{"compound": "Cu2ZnSnSe2S2", "space_group": "C2, #5", "method": "r2SCAN meta-GGA", "formation enthalpy [eV per atom]": -0.52}
{"compound": "Ga2GeO5", "space_group": "Cmcm, #63", "method": "r2SCAN meta-GGA", "formation enthalpy [eV per atom]": -1.91}
{"compound": "Sr19In9N9", "space_group": "C2/m, #12", "method": "r2SCAN+rVV10", "formation enthalpy [eV per atom]": -0.69}
{"compound": "D03 Ta3W", "space_group": "Fm-3m", "method": "revTPSS", "formation enthalpy [eV per atom]": -0.04}
{"compound": "Ta2WB2", "space_group": "P4/mbm", "method": "r2SCAN meta-GGA", "formation enthalpy [eV per atom]": -0.73}
{"compound": "double perovskite LiBa2ReO6", "space_group": "Fm-3m", "method": "r2SCAN+rVV10", "formation enthalpy [eV per atom]": -2.65}
{"compound": "Fe3Co3Si2", "space_group": "R3m, #160", "method": "r2SCAN meta-GGA", "formation enthalpy [eV per atom]": -0.38}
{"compound": "HfCuGe", "space_group": "I4/mmm", "method": "r2SCAN meta-GGA", "formation enthalpy [eV per atom]": -0.56}
{"compound": "La3Mg3Ru2", "space_group": "P4/mmm, #123", "method": "r2SCAN+rVV10", "formation enthalpy [eV per atom]": -0.11}
{"compound": "Bi2GeO5", "space_group": "Cmc21, #36", "method": "r2SCAN meta-GGA", "formation enthalpy [eV per atom]": -1.52}
{"compound": "Mg7SnSb8F40", "space_group": "P1", "method": "r2SCAN meta-GGA", "formation enthalpy [eV per atom]": -2.94}
{"compound": "Bi2MgTiO6", "space_group": "R3, #146", "method": "r2SCAN+rVV10", "formation enthalpy [eV per atom]": -2.33}